crystal; system; method; remark; reaction energy ΔE for converting the hydride to OH beside two trapped electrons in the -1 charge state [eV]
interstitial H in amorphous In2O3 (in cells of 150 atoms); mean over sites; HISS; "a learned potential made the glass; not checked against measurements; some of its traps are shallow in r2SCAN, and may ionise in a larger cell"; -0.13